Calculated properties

elementary step CHCHCHCH* → CHCHCH* + CH* on θ-CuAl$_2$(001) with Al termination by RPBE//rev-vdW-DF2 -> activation barrier from the adsorbed reactant 1.12 eV
amorphous In-Ga-O with In:Ga = 1:1, In atom (bonded to 5 O; 3.44 Å from the defect) at an O vacancy holding one H (charge +1; as H on metal; the missing O was bonded to 3 In; nearest metals In at 2.0 Å, In at 2.2 Å, In at 2.5 Å, Ga at 3.4 Å and In at 3.4 Å) by HSE06 on r²SCAN geometries (remark: such values missed their lab check, which had only other elements; a learned potential made the glass) -> quadrupole coupling C_Q of ¹¹⁵In 397 MHz
the intermediate in the aqueous cleavage of the Si-Ge bond of Si(GeH3)(OH)2-GeH3 (a cluster model of SiGe) by acid hydrolysis with H3O⁺, 3 further explicit waters, etchant at 1 mol/L, direct path with no adduct; at this point: with the bond broken and a new group on the center by B3LYP-D4/C-PCM -> Si-Ge distance (bond to the leaving group) 4.248 Å
Ir(111) with 1/4 ML of substitutional Si in the topmost layer by PBEsol (remark: the added element's arrangement is assumed) -> work function 5.39 eV
amorphous InGaZnO4 of low density (4.75 g/cm³), Zn atom (bonded to 4 O and 1 H; to 5 O without the defect; 1.68 Å from the defect) at an O vacancy holding one H (charge +1; as H on metal; the missing O was bonded to 1 In, 1 Ga and 2 Zn; nearest metals Zn at 1.7 Å, Zn at 1.9 Å, Ga at 2.2 Å, In at 2.5 Å and Zn at 3.1 Å) by HSE06 on r²SCAN geometries (remark: such values missed their lab check; a learned potential made the glass) -> quadrupole coupling C_Q of ⁶⁷Zn 17.6 MHz
gallium mononitride (GaN), substitutional antimony on the nitrogen site, charge +1, spin 1/2, about C1 symmetry, nucleus: Ga with 3 N at 1.91 to 1.94 Å and 1 Sb at 2.42 Å, 2.42 Å from the atom with the most spin by DD-PBE0 on HSE06 geometries (remark: the isotropic part lacks core polarization) -> isotropic ⁶⁹Ga hyperfine coupling a -33.1 MHz, axial ⁶⁹Ga hyperfine coupling b (A∥ = a + 2b) 11.4 MHz
Heusler Pd$_2$ScAl (Fm$\bar{3}$m, No. 225), crystal structure from r2SCAN by r2SCAN (remark: the lattice has imaginary phonons at 295 K in one or more functionals) -> product ρλ of resistivity and mean free path (constant mean free path) 9.61 ×10⁻¹⁶ Ω m²
H–Si(111) (one H on each surface Si), ordered monolayer of the alkene C12H7F17 (Si-H* + R-CH=CH2 → Si-CH2CH2R*, R = 1H,1H,2H,2H-perfluorodecyl) by r²SCAN+rVV10 on rev-vdW-DF2 geometries (remark: not checked against measurements; a small difference, which magnifies errors) -> reaction energy per added molecule (on going from 2.23 to 2.61 per nm², negative if favourable) -1.9 eV, reaction energy per added molecule (on going from 2.61 to 3.13 per nm², negative if favourable) -2.7 eV